* gaseous Pt(OAc), name: (acetato)platinum: ωB97M-V without VV10//ωB97X-D3(BJ) total dipole moment 0.56 D
* gaseous Hf(NMe2)3(OiPr), name: tris(dimethylamido)(isopropoxo)hafnium: ωB97M-V without VV10//ωB97X-D3(BJ) total dipole moment 0.56 D